Simulation summary

Compound	Symmetry	Functional	Result
ScMgRbCl6	P-31c	r2SCAN+rVV10	field gradient Vzz (Cl) -4.94 ×10²¹ V/m²; field gradient's asymmetry (Cl) 0.58; quadrupole coupling size (Cl) 9.77 MHz; highest NQR line (Cl) 5.15 MHz
YTi2Ga4	I4/mmm	r2SCAN	field gradient Vzz (Ga) -6.46 ×10²¹ V/m²; field gradient's asymmetry (Ga) 0.39; quadrupole coupling size (Ga) 26.7 MHz; highest NQR line (Ga) 13.7 MHz